Calculated properties

B on Si's site with added H near the interface of SiO2 on Si0.75Ge0.25(001) strained to Si, z = 3.5 Å into Si0.75Ge0.25, with z = 0 at interface 1
functional: HSE06
remark: one site in one model; one charge is only metastable; this method missed its lab check
ε(0/-1) − E_VBM, Si0.75Ge0.25: 1.10 eV